Simulation summary

a free-standing (101) film of 8 cation layers cut from polar orthorhombic (Pca21) HfO2, polar axis c, in-plane lattice relaxed, with areas as cut, with 1 × (OH⁻ added on the positive face and H⁺ added on the negative face) per 36 Å² cell
functional: r2SCAN+rVV10
remark: not checked against measurements
polar displacement in the middle of the film as a fraction of the bulk value, along the bulk displacement direction: 113 %
absolute in-plane polar displacement of the cations with respect to the anions at mid-film: 0.225 Å
cation off-centring towards the positive face, measured relative to the anions at the film centre: 0.235 Å

wurtzite GaN with Mg on 8.33% of the cation sites and Si on 8.33% of the cation sites, (0001) film at -2% biaxial strain, one quasi-random Ga40Mg4Si4N48 cell
functional: DFT-PBEsol
remark: not checked against measurements
c-axis longitudinal acoustic velocity with piezoelectric stiffening: 8.35 km s⁻¹

rutile TiO2 with 2 Ga for Ti and 1 O vacancy in 8 formula units, lowest arrangement found, (110) film at +2% biaxial strain, space group P1, the ideal rutile cell's axes a ≤ b
functional: DFT-PBEsol
remark: not checked against measurements; for one orientation of the dopants; undoped rutile TiO2 comes out much too soft; includes local shifts around the defects
average Ti polar off-centering along a: 0.101 Å
b component of the average Ti polar displacement: 0.008 Å
mean Ti polar displacement along the c axis: 0.070 Å

Si-doped, O-deficient polar orthorhombic Pca2_1 Hf0.5Zr0.5O2 with Si on 6.25% of cation sites and uncompensated vacancies on 3.12% of O sites, mechanically free, single SQS configuration Hf15Zr15Si2O62, uniform polarization flip, spacer layers turn polar and polar layers turn into spacers
functional: r2SCAN+rVV10
remark: not checked against measurements; the polar phase is strongly distorted
switching barrier E_b: 33.3 meV per formula unit
energy difference between the reversed and initial states at fixed dopant positions: 22.5 meV per formula unit
c-axis spontaneous polarization, half the polarization change on switching: 37.0 μC/cm²